{"formula": "tin disulfide", "sg": "I41/amd", "case": "silicon incorporated on the tin sublattice, 1 in every 8 substituted", "xc": "hybrid DFT (HSE06)", "remark": "doubtful: it includes the strain energy of another functional's geometry", "substitution energy [eV]": -0.2}
{"formula": "BaLa2O4", "sg": "Fd-3m", "case": "strontium incorporated on the barium sublattice, 1 in every 4 substituted", "xc": "vdW-DF-cx", "remark": "doubtful: it includes the strain energy of another functional's geometry", "substitution energy [eV]": 0.0}
{"formula": "CuAu-ordered copper indium sulfide", "sg": "P-4m2", "case": "germanium incorporated on the copper sublattice, 1 in every 8 substituted", "xc": "SOGGA", "remark": "doubtful: it includes the strain energy of another functional's geometry", "substitution energy [eV]": 2.2}
{"formula": "ScPdNiSi3", "sg": "C2/m", "case": "platinum incorporated on the palladium sublattice, 1 in every 8 substituted", "xc": "hybrid DFT (HSE06)", "remark": "doubtful: it includes the strain energy of another functional's geometry", "substitution energy [eV]": -0.5}
{"formula": "Ba2MgAu3Ge4", "sg": "P-4m2", "case": "bismuth incorporated on the germanium sublattice (site 1 of 3), 1 in every 16 substituted", "xc": "hybrid DFT (HSE06)", "substitution energy [eV]": 0.1}
{"formula": "D019 MoCo3", "sg": "P63/mmc", "case": "Ni substituting for Mo, 1 in 6", "xc": "DFT (r2SCAN)", "remark": "doubtful", "substitution energy [eV]": 0.6}
{"formula": "Sr3BiO6", "sg": "R-3", "case": "Sb substituting for Bi (site 2 of 2), 1 in 4", "xc": "DFT (r2SCAN)", "remark": "doubtful", "substitution energy [eV]": -2.6}
{"formula": "Sr4HgPb2", "sg": "R-3m", "case": "lutetium incorporated on the strontium sublattice (7-fold site), 1 in every 16 substituted", "xc": "MS-B86bl", "remark": "doubtful: it includes the strain energy of another functional's geometry", "substitution energy [eV]": 0.9}